When the (100) surface plane of PtPdGe$_{2}$ [Pmn2$_{1}$] (7.3 Å slab) is calculated with PBEsol, the surface formation energy is 1.4 J m-2. When the (010) surface plane of WMo$_{2}$ [Cmmm] (6.7 Å slab) is calculated with PBEsol, the calculated E$_{gap}$ is 0.0 eV. When the (001) surface plane of stishovite (silica) [P4$_{2}$/mnm] (8.0 Å slab) is calculated with PBEsol, the surface formation energy is 2.8 J m-2. In the lab, SiO2 (phase not stated) shows a mean surface energy of 0.287 J/m² (surface free energy in vacuo). When Sc$_{4}$AlInN$_{6}$ [Cmmm] is calculated with PBE (remark: doubtful), the effective mass of electrons is 0.28 m0. When the (110) surface plane of FeCoMn$_{2}$ [F$\bar{4}$3m] (4.0 Å slab) is calculated with r²SCAN+rVV10, the net magnetization is 3.2 Bohr magnetons per atom. We ran PBEsol on the (11-20) surface of CoMnN2 [R3m] (6.0 Å film) (remark: doubtful) and found that its density of states N(E) averaged over approximately E$_{F}$ ± 0.2 eV is 0.622 states/eV per atom. We ran PBEsol on neutral antisite niobium on the silicon sublattice (site 1 of 2) in ScSi$_{2}$NbO$_{8}$ [I$\bar{4}$m2] (36-atom simulation cell) and found that its total magnetic moment per cell is 0.999 μB and its highest spin moment of any atom is 0.242 μB. When the (100) surface plane of Sr$_{2}$MgB$_{2}$O$_{6}$ [C2/m] (8.0 Å slab) is calculated with PBE, the valence band maximum below the vacuum level is 4.4 eV. When nitrogen replacing sulfur in In$_{2}$SeS [P$\bar{6}$m2] (1 out of 8) is calculated with PBE+D3(BJ) (remark: doubtful: the moment doesn't fit the electron count, so bands are partly filled on this k-mesh), the total magnetic moment per cell is 0.799 μB and the highest spin moment of any atom is 0.237 μB. When the (110) surface plane of MgZnO$_{2}$ [P4/mmm] (8.5 Å slab) is calculated with MACE-MPA-0 (machine-learned potential), the surface formation energy is 0.7 J m-2. When a film with its surfaces parallel to the (11$\bar{2}$0) planes of ScInN$_{2}$ (thickness ~7 Å, Al replacing the outermost Sc atoms) is calculated with PBE, the valence band maximum below the vacuum level is 5.5 eV. We ran PBEsol on As substituting for Bi in NiAs-type NiBi [P63/mmc] (1 in 16) and found that its density of states N(E) averaged over approximately E$_{F}$ ± 0.4 eV is 0.602 states/eV per atom. When the (111) surface of fluorite-type CoSi2 [Fm-3m] (6.1 Å film) is calculated with PBE (remark: doubtful: it includes the strain energy of another functional's geometry), the surface formation energy is 1.4 J m-2. When Si substituting for Sb (site 2 of 2) in a sheet of BiSb3O4Br4 (1 in 6) is calculated with r²SCAN, the lattice parameter a is 5.447 Å, the thickness t measured between outermost atomic centres is 5.753 Å, the average of the 4 shortest interatomic distances from the doping site is 1.709 Å and the per-atom area change ΔA/A$_{0}$ is 1.203 %. When the (11-20) surface of MoP [P-6m2] (4.9 Å film) is calculated with PBE, the surface formation energy is 2.2 J m-2. When the (010) surface plane of Ti$_{2}$SiGe [C2/m] (7.3 Å slab) is calculated with PBEsol, the E$_{vac}$ − E$_{F}$ is 4.0 eV. When S substituting for P in zinc-blende InP [F-43m] (1 in 16) is calculated with PBE, the lattice parameter a is 5.971 Å, the average of the 4 shortest interatomic distances from the doping site is 2.666 Å and the ΔV$_{atom}$/V$_{atom}$ is 1.224 %. When Mg5ZnSe6 [P4/mmm] is calculated with PBEsol, the lattice parameter a is 3.835 Å and the cell length c is 16.25 Å. We ran PBE+D3(BJ) on CuNi$_{3}$I$_{8}$ [C2/m] and found that its volume is 28 Å³/atom. We ran PBEsol on Mg substituting for Ag (next to 9 Ag, 1 Bi, 3 Sb and 1 Sr) in SrAg4SbBi [R3m] (1 in 16) and found that its lattice parameter a is 4.711 Å, its cell length c is 25.29 Å, its average of the 14 shortest interatomic distances from the doping site is 3.137 Å and its ΔV$_{atom}$/V$_{atom}$ is 0.536 %. We ran r²SCAN on chromium replacing tungsten in WMo$_{2}$C$_{3}$ [P$\bar{6}$m2] (1 out of 4) and found that its density of states N(E) averaged over approximately E$_{F}$ ± 0.4 eV is 0.206 states/eV per atom. When a free-standing 2D crystal of Ga$_{2}$SSe is calculated with HSE06 (remark: doubtful), the valence band maximum below the vacuum level is 6.6 eV. When arsenic replacing tellurium (site 3 of 3) in NbWSTe$_{3}$ [P3m1] (1 out of 12) is calculated with rev-vdW-DF2, the substitution energy is 0.5 eV. When the (110) surface plane of α-tungsten monoboride (6.6 Å slab) is calculated with PBEsol, the density of states N(E) averaged over approximately E$_{F}$ ± 0.4 eV is 0.438 states/eV per atom.